Computed values

| formula | symmetry | system | method | remark | result |
|---|---|---|---|---|---|
| trigonal Co2CuNi | #156 | (11-20) surface, 7.4 Å film | HSE06 | - | density of states N(E) averaged over approximately EF ± 0.2 eV 0.187 states/eV per atom; maximum site-projected spin moment 2.205 μ_B |
| orthorhombic Pu | #70 | (100) surface, 9.6 Å film | r2SCAN+SOC | - | workfunction 3.16 eV |
| orthorhombic Ca2Ga2O5 | #46 | phosphorus on the gallium site (P_Ga) (6-fold site), 1 in 8 | LDA+U | - | theoretical largest energy gap near the Fermi level 1.610 eV; theoretical energy gap between occupied and unoccupied states 1.610 eV |
| rhombohedral GePb4Te5 | #166 | - | optB88-vdW | - | theoretical band gap 0.73 eV |
| trigonal Ba3O9SnTi2 | #164 | neutral barium vacancy (V_Ba) (site 2 of 2), 30-atom cell, from the pure elements | HSE06 | doubtful: it includes the strain energy of another functional's geometry | formation energy 9.89 eV |
| monoclinic ordered ScPtGa1.5Al0.5 | #8 | - | optB88-vdW | - | density of states N(E) averaged over approximately EF ± 0.2 eV 0.391 states/eV per atom |
| tetragonal MoNi2 | #139 | (001) surface, 10.7 Å film | PBEsol | - | theoretical band gap 0.00 eV |
| orthorhombic ordered ZnS0.2Te0.8 | #44 | - | vdW-DF2 | doubtful: it includes the strain energy of another functional's geometry | formation enthalpy -0.54 eV/atom |
| orthorhombic Al2Fe | #70 | neutral iron vacancy (V_Fe), 48-atom cell, Fe-rich | r2SCAN | - | formation energy 1.98 eV |
| tetragonal CuNi3Pt12 | #123 | silver on the platinum site (Ag_Pt) (site 3 of 5), 8.33% Ag | PBEsol | - | density of states N(E) averaged over approximately EF ± 0.4 eV 1.274 states/eV per atom; spin polarization ratio near the Fermi energy -22.18 %; maximum site-projected spin moment 0.660 μ_B |
| CaMg3Nb2N6 | P1 | - | SevenNet-0 (machine-learned potential) | - | formation enthalpy -1.03 eV/atom |
| orthorhombic ordered GaP0.2Sb0.8 | #44 | (100) surface, 6.3 Å film | LDA | doubtful: it includes the strain energy of another functional's geometry | surface energy σ 0.70 J m⁻² |
| orthorhombic ordered Cd0.5Zn0.5S | #25 | neutral zinc vacancy (V_Zn) (site 1 of 2), 24-atom cell | TASK | doubtful: the moment doesn't fit the electron count, so bands are partly filled on this k-mesh | net spin magnetisation per cell 1.556 μ_B; maximum site-projected spin moment 0.267 μ_B |
| trigonal V2W | #164 | (10-10) surface, 14.7 Å film | LDA | - | workfunction 4.14 eV |
| tetragonal MnPt7 | #139 | neutral platinum vacancy (V_Pt) (site 1 of 3), 32-atom cell, Mn-rich | PBEsol | doubtful | formation energy 1.19 eV |
| trigonal ordered PtSe1.2Te0.8 | #164 | niobium on the platinum site (Nb_Pt) (next to 3 Se and 3 Te), 1 in 20 | vdW-DF2 | doubtful: it includes the strain energy of another functional's geometry | ΔE_sub -1.23 eV |